With r2SCAN ΔSCF, we obtain for Cl on C's site next to interstitial H in 4H-SiC (P63mc) (4H polytype, charge +2, on the C site with 4 Si at 1.89 Å, atom: C with 4 Si at 1.83 to 1.90 Å, 3.2 Å from the defect) (remark: such values missed their lab check) a carbon 1s core-electron binding energy minus its value at the same site in the defect-free lattice of 1.01 eV, a C 1s BE shift referenced to the mean over C sites in the pristine host of 0.99 eV, an initial-state term of ΔEB(C 1s) (defective minus perfect crystal, same site) of 1.02 eV and a final-state term of the C 1s CLS (referenced to the equivalent site in the defect-free bulk) of -0.01 eV.
With RPBE//PBE0-D3(BJ), we obtain for the gas-phase reaction Al(C2H5)2(EtCp) → Al(cyclo[C(CH2)CHCHCHCH])(C2H5)2 + CH3 (remark: not checked against measurements) a heat of reaction, ΔH, at 298 K of 254.5 kJ mol⁻¹.
Calculations on Al,Nb-codoped polar orthorhombic HfO2 (Pca2₁) with 6.25% Al and 6.25% Nb on the cation sites (unstressed, one Hf28Al2Nb2O64 SQS, uniform polarization inversion, polar → tetragonal → reversed polar) with HSE06 on r2SCAN+rVV10 geometries (remark: not checked against measurements; the tetragonal structure is distorted) yield an energy barrier to polarisation reversal, ΔEb of 38.1 meV per formula unit.
Calculations on the Σ31 (651)[-111] symmetric tilt grain boundary in CsCl-type RhAl with DFT (PBEsol) (remark: not checked against measurements) yield a grain boundary energy of 1.362 J/m².